First-principles data

Calculations on monoclinic Rb2Ga2Sb2Se (C2/m, #12) with r2SCAN+rVV10 yield a field gradient Vzz (Rb) of 4.11 ×10²¹ V/m², a field gradient's asymmetry (Rb) of 0.59, a quadrupole coupling size (Rb) of 13.3 MHz, a highest NQR line (Rb) of 7.00 MHz, a field gradient Vzz (Ga) of 4.90 ×10²¹ V/m² and a field gradient's asymmetry (Ga) of 0.28.
With r2SCAN+rVV10, we obtain for Rb3Sc3SnSe8 (R-3m) a field gradient Vzz (Rb) of -6.84 ×10²¹ V/m², a field gradient's asymmetry (Rb) of 0.54, a quadrupole coupling size (Rb) of 22.1 MHz, a highest NQR line (Rb) of 11.6 MHz, a field gradient Vzz (Sc) of 0.33 ×10²¹ V/m² and a field gradient's asymmetry (Sc) of 0.57.
Calculations on triclinic C12H24Cl2CuN4O18Sr2 (P-1, #2) with r2SCAN+rVV10 yield a field gradient Vzz (Sr) of -4.19 ×10²¹ V/m², a field gradient's asymmetry (Sr) of 0.55, a quadrupole coupling size (Sr) of 30.9 MHz, a highest NQR line (Sr) of 5.02 MHz, a field gradient Vzz (Cu) of -13.0 ×10²¹ V/m² and a field gradient's asymmetry (Cu) of 0.20.
With DFT-r2SCAN, we obtain for monoclinic Ca4IrCu (C2/c, #15) a field gradient Vzz (Cu) of 2.22 ×10²¹ V/m², a field gradient's asymmetry (Cu) of 0.26, a quadrupole coupling size (Cu) of 11.8 MHz and a highest NQR line (Cu) of 5.98 MHz.
Calculations on orthorhombic LaLuNi2Al4 (Amm2, #38) with DFT-r2SCAN yield a field gradient Vzz (La) of 11.2 ×10²¹ V/m², a field gradient's asymmetry (La) of 0.85, a quadrupole coupling size (La) of 55.7 MHz, a highest NQR line (La) of 11.0 MHz, a field gradient Vzz (Lu) of -20.3 ×10²¹ V/m² and a field gradient's asymmetry (Lu) of 0.67.
Calculations on orthorhombic CsEuZnO3 (Cmcm, #63) with DFT-r2SCAN yield a field gradient Vzz (Cs) of 7.60 ×10²¹ V/m², a field gradient's asymmetry (Cs) of 0.65, a quadrupole coupling size (Cs) of 0.630 MHz, a highest NQR line (Cs) of 0.129 MHz, a field gradient Vzz (Zn) of -8.31 ×10²¹ V/m² and a field gradient's asymmetry (Zn) of 0.64.
Calculations on orthorhombic CaInF5 (Immm, #71) with DFT-r2SCAN yield a field gradient Vzz (Ca) of 5.64 ×10²¹ V/m², a field gradient's asymmetry (Ca) of 0.84, a quadrupole coupling size (Ca) of 5.57 MHz, a highest NQR line (Ca) of 1.10 MHz, a field gradient Vzz (In) of -4.18 ×10²¹ V/m² and a field gradient's asymmetry (In) of 0.37.
Calculations on trigonal AcSc(PO4)2 (P-3m1, #164) with DFT-r2SCAN yield a field gradient Vzz (Sc) of -2.67 ×10²¹ V/m², a field gradient's asymmetry (Sc) of 0.00, a quadrupole coupling size (Sc) of 14.2 MHz, a highest NQR line (Sc) of 3.05 MHz, a field gradient Vzz (Ac) of -37.2 ×10²¹ V/m² and a field gradient's asymmetry (Ac) of 0.00.
With DFT-r2SCAN, we obtain for monoclinic Pd3GaSb (P21/m, #11) a field gradient Vzz (Ga) of 6.49 ×10²¹ V/m², a field gradient's asymmetry (Ga) of 0.47, a quadrupole coupling size (Ga) of 26.8 MHz, a highest NQR line (Ga) of 13.9 MHz, a field gradient Vzz (Sb) of -10.1 ×10²¹ V/m² and a field gradient's asymmetry (Sb) of 0.90.
With DFT-r2SCAN, we obtain for monoclinic Y3Ni2Ge4 (C2/m, #12) a field gradient Vzz (Ni) of -2.00 ×10²¹ V/m², a field gradient's asymmetry (Ni) of 0.73, a quadrupole coupling size (Ni) of 7.84 MHz and a highest NQR line (Ni) of 4.25 MHz.
Calculations on monoclinic Na3LuI6 (C2, #5) with r2SCAN+rVV10 yield a field gradient Vzz (Lu) of -2.28 ×10²¹ V/m², a field gradient's asymmetry (Lu) of 0.69, a quadrupole coupling size (Lu) of 192 MHz and a highest NQR line (Lu) of 39.2 MHz.
With r2SCAN+U, we obtain for NaLaCu2F8 (I422) a field gradient Vzz (Na) of 0.114 ×10²¹ V/m², a field gradient's asymmetry (Na) of 0.00, a quadrupole coupling size (Na) of 0.288 MHz, a highest NQR line (Na) of 0.144 MHz, a field gradient Vzz (La) of 7.02 ×10²¹ V/m² and a field gradient's asymmetry (La) of 0.00.
Calculations on NaSr2LaTi4O12 (P-42m) with DFT-r2SCAN yield a field gradient Vzz (Na) of -0.31 ×10²¹ V/m², a field gradient's asymmetry (Na) of 0.00, a quadrupole coupling size (Na) of 0.776 MHz, a highest NQR line (Na) of 0.388 MHz, a field gradient Vzz (La) of -8.64 ×10²¹ V/m² and a field gradient's asymmetry (La) of 0.00.
Calculations on monoclinic TlAc3O3 (C2/m, #12) with r2SCAN+rVV10 yield a field gradient Vzz (Tl) of -51.3 ×10²¹ V/m² and a field gradient's asymmetry (Tl) of 0.36.
With DFT-r2SCAN, we obtain for monoclinic bismuth scandate (C2/m, #12) a field gradient Vzz (Bi) of -53.3 ×10²¹ V/m², a field gradient's asymmetry (Bi) of 0.02, a quadrupole coupling size (Bi) of 544 MHz, a highest NQR line (Bi) of 90.6 MHz, a field gradient Vzz (Sc) of -2.39 ×10²¹ V/m² and a field gradient's asymmetry (Sc) of 0.64.
With DFT-r2SCAN, we obtain for tetragonal Sr2AgSn (P4/mmm, #123) a field gradient Vzz (Sr) of -3.89 ×10²¹ V/m², a field gradient's asymmetry (Sr) of 0.44, a quadrupole coupling size (Sr) of 28.7 MHz, a highest NQR line (Sr) of 4.70 MHz, a field gradient Vzz (Ag) of -2.21 ×10²¹ V/m² and a field gradient's asymmetry (Ag) of 0.00.
Calculations on monoclinic Cu2AuF6 (C2/c, #15) with r2SCAN+U yield a field gradient Vzz (Cu) of -19.4 ×10²¹ V/m², a field gradient's asymmetry (Cu) of 0.07, a quadrupole coupling size (Cu) of 103 MHz and a highest NQR line (Cu) of 51.7 MHz.
With r2SCAN+U, we obtain for triclinic CrV5(PO4)6 (P1, #1) a field gradient Vzz (Cr) of 1.09 ×10²¹ V/m², a field gradient's asymmetry (Cr) of 0.44, a quadrupole coupling size (Cr) of 3.96 MHz and a highest NQR line (Cr) of 2.04 MHz.
Calculations on hexagonal Hf4BiSbP2 (P-6m2, #187) with DFT-r2SCAN yield a field gradient Vzz (Bi) of -10.6 ×10²¹ V/m², a field gradient's asymmetry (Bi) of 0.00, a quadrupole coupling size (Bi) of 108 MHz, a highest NQR line (Bi) of 18.0 MHz, a field gradient Vzz (Sb) of -4.08 ×10²¹ V/m² and a field gradient's asymmetry (Sb) of 0.00.
Calculations on cubic Sc6In2BO (Fm-3m, #225) with DFT-r2SCAN yield a field gradient Vzz (O) of 0.00 ×10²¹ V/m².
Calculations on tetragonal lithium tetraborate (I41cd, #110) with DFT-r2SCAN yield a field gradient Vzz (Li) of 0.125 ×10²¹ V/m², a field gradient's asymmetry (Li) of 0.93, a quadrupole coupling size (Li) of 0.121 MHz and a highest NQR line (Li) of 0.069 MHz.
Calculations on tetragonal Ti2Ni2Cu2GaAl (P-4m2, #115) with DFT-r2SCAN yield a field gradient Vzz (Ni) of 0.29 ×10²¹ V/m², a field gradient's asymmetry (Ni) of 0.91, a quadrupole coupling size (Ni) of 1.14 MHz, a highest NQR line (Ni) of 0.644 MHz, a field gradient Vzz (Cu) of -0.22 ×10²¹ V/m² and a field gradient's asymmetry (Cu) of 0.96.
With DFT-r2SCAN, we obtain for orthorhombic SrLaPd2 (Amm2, #38) a field gradient Vzz (Sr) of -0.20 ×10²¹ V/m², a field gradient's asymmetry (Sr) of 0.38, a quadrupole coupling size (Sr) of 1.49 MHz, a highest NQR line (Sr) of 0.245 MHz, a field gradient Vzz (La) of 3.20 ×10²¹ V/m² and a field gradient's asymmetry (La) of 0.08.
Calculations on orthorhombic LiAcVN3 (Cmcm, #63) with DFT-r2SCAN yield a field gradient Vzz (Li) of 0.15 ×10²¹ V/m², a field gradient's asymmetry (Li) of 0.76, a quadrupole coupling size (Li) of 0.145 MHz, a highest NQR line (Li) of 0.079 MHz, a field gradient Vzz (Ac) of 28.6 ×10²¹ V/m² and a field gradient's asymmetry (Ac) of 0.21.